First-principles data

compound; symmetry; system; method; result
trigonal Al1 In1 N3 Sc1; P3m1; under +5.4% shear between [1-100] and [0001]; DFT-PBE; "hole mass (harmonic mean over directions) 0.578 m_e; energy relative to the unstrained cell 11.04 meV/atom; shear stress 5.965 GPa"
hexagonal F3 Li1 V1; P63/mmc; using the LiTaF3 cell parameters; DFT-PBEsol; "mean distance to the nearest neighbour 1.848 Å; mean distance from the V site to its 6 nearest neighbours 2.157 Å"